Computed values

crystal & case & theory & d$_{min}$(F–Ga), q = +1 [Å] & off-center displacement of F (charge state +1) [Å] \\
\hline
corundum-type Ga$_{2}$O$_{3}$ & F$_\text{O}$ & r²SCAN & 2.03 & 0.12 \\